Computed values

Task: estimate the mBJ result for Pb2HfSnO6 (space group I4mm).
Answer: electron effective mass 0.37 m_e

Task: estimate the PBEsol+U result for TiSiO4 (space group I41md).
Answer: electron effective mass 2.38 m_e

Task: estimate the BLYP result for RbNaPb2Cl6 (space group P4/mmm).
Answer: electron effective mass 0.66 m_e

Task: estimate the rev-vdW-DF2 result for Sn2Pb2SSe3 (space group Pm).
Answer: electron effective mass 0.19 m_e

Task: estimate the PBE+D3(BJ) result for ordered AlTe0.5Se0.5 (space group R3m) (remark: doubtful).
Answer: electron effective mass 0.39 m_e

Q: What does r²SCAN give for CdSiCS (space group P3m1) (-1.5% [0001] uniaxial strain)?
A: The electron effective mass is 0.32 m_e.

Task: estimate the WC result for an isolated sheet of gallium telluride.
Answer: electron effective mass 0.28 m_e

Q: What does PW91 give for ordered Sc0.5In0.5N (space group P-4m2)?
A: The electron effective mass is 0.27 m_e.